First-principles data

We ran r2SCAN meta-GGA on Pt$_9$TaHf$_2$ in No. 123 and found that its absorption of a small sphere in water (400 to 700 nm) is 6.8 μm²/μm³ and its absorption of a small sphere in water (700 to 1350 nm) is 1.8 μm²/μm³. We ran r2SCAN meta-GGA on CuPd$_2$Ti in No. 139 and found that its absorption of a small sphere in water (400 to 700 nm) is 9.8 μm²/μm³ and its absorption of a small sphere in water (700 to 1350 nm) is 3.2 μm²/μm³.